DFT results

AgCu2GaS4 (Pmn2_1), Cd incorporated on the Ga sublattice, 1 in every 4 substituted by r2SCAN+SOC => near-Fermi-level density of states (DOS, window half-width ≈ 0.4 eV) 0.666 states/eV per atom
CuO4S (P-42c) by PBEsol => near-Fermi-level density of states (DOS, window half-width ≈ 0.4 eV) 0.491 states/eV per atom, spin polarization ratio near the Fermi energy -54.61 %, largest atomic spin magnetic moment 0.583 μ_B; vs measured: CuO4S (Pnma): ordered moment 0.83 μB (for Cu, 4.2 K)
Bi2Rh3S2 (I2_13), P incorporated on the S sublattice, 1 in every 8 substituted by HSE06 (remark: doubtful: the cells may differ in a second way, such as a distortion that only some of them made, so their differences needn't come from the stated change) => near-Fermi-level density of states (DOS, window half-width ≈ 0.4 eV) 0.336 states/eV per atom
A15 Cr3Si, Hf incorporated on the Cr sublattice, 1 in every 24 substituted by PBEsol => near-Fermi-level density of states (DOS, window half-width ≈ 0.4 eV) 0.666 states/eV per atom
Ni3PtSi2 (P4mm), Ge incorporated on the Si sublattice (next to 5 Ni and 4 Pt), 1 in every 8 substituted by LDA => near-Fermi-level density of states (DOS, window half-width ≈ 0.4 eV) 0.256 states/eV per atom
Hf4S2Se5Te (P3m1) by LDA => near-Fermi-level density of states (DOS, window half-width ≈ 0.4 eV) 0.164 states/eV per atom
IrPdPt2Si4 (Pm), Ge incorporated on the Si sublattice (site 4 of 4), 6.25% Ge substitution by r2SCAN => near-Fermi-level density of states (DOS, window half-width ≈ 0.4 eV) 0.223 states/eV per atom
Ni4Sc2Si4Zr (Immm), Ge incorporated on the Si sublattice (9-fold site), 25% Ge substitution by r2SCAN => near-Fermi-level density of states (DOS, window half-width ≈ 0.4 eV) 0.476 states/eV per atom